Task: estimate the ωB97X-D3(BJ) result for the reactant complex of the gas-phase ligand exchange Ir(EtCp)(chd) + AlH3 → IrH(chd) + AlH2(EtCp) (singlet; chd: 1,3-cyclohexadiene).
Answer: iridium–carbon distance for the bond that the reaction cleaves 2.21 angstrom, iridium-carbon bond order from Mayer analysis for the bond that the reaction breaks 2.06, aluminum–hydrogen distance for the bond that the reaction cleaves 1.60 angstrom, aluminum-hydrogen bond order from Mayer analysis for the bond that the reaction breaks 0.94, separation of the iridium and hydrogen atoms between which the reaction forms a bond 3.46 angstrom and Mayer bond order of the Ir–H bond formed in the reaction 0.00